DFT results

formula  space group  method  remark  magnetic moment per atom [μB per atom]
Ta2Si2O7  Cmc21  DFT-HSE06  -  0.0
Sr2Au3Bi  Imm2, no. 44  DFT-r2SCAN  -  0.0
TiMnGe2  Pbam, no. 55  DFT-r2SCAN  -  0.0
GdTa3O9  P21/m, no. 11  r²SCAN+rVV10  -  0.0
Cu16Zn7FeSn8Se24S8  P1, no. 1  DFT-r2SCAN  the magnetic order is undecided  0.1
FeNi5Al2  Cmmm, no. 65  DFT-r2SCAN  -  0.5
CdSnSbP  I212121, no. 24  r²SCAN+rVV10  -  0.0
Mg2ScSbO6  R3  r²SCAN+rVV10  -  0.0
L12 UIr3  -  DFT-r2SCAN  the magnetic order is undecided  0.1
La3Ni6Si2  Im-3m, no. 229  DFT-r2SCAN  -  0.0
Mn5Ge  Cmmm, no. 65  DFT-r2SCAN  the magnetic order is undecided  0.4
Sc4Bi3  I-43d, no. 220  r²SCAN+rVV10  -  0.4
LaY5Ag4  P4/mmm, no. 123  DFT-r2SCAN  -  0.0
Li3NdTe3  R-3, no. 148  r²SCAN+rVV10  4f moments left out  0.0
Pr2Pd2Ag  P4/mbm, no. 127  DFT-r2SCAN  4f moments left out  0.0
Cd2ZnS3  Imm2, no. 44  r²SCAN+rVV10  -  0.0
Sr7Cu8RhO16  I4/mmm, no. 139  r²SCAN+U  the magnetic order is undecided  0.1
Li2SrBi2  P4/nmm  r²SCAN+rVV10  -  0.0
NaZn2F6  P-31m  DFT-r2SCAN  the magnetic order is undecided  0.1
Zn4Ti5SiO16  Cm, no. 8  r²SCANh  -  0.0
NbSe7F48  R-3  HSE06+D3  the magnetic order is undecided  0.0
Tb3ThN4  Cmmm, no. 65  DFT-r2SCAN  4f moments left out  0.0
ScFeAl  Cmcm  DFT-r2SCAN  -  0.5
cubic ZrOS  -  DFT-r2SCAN  -  0.0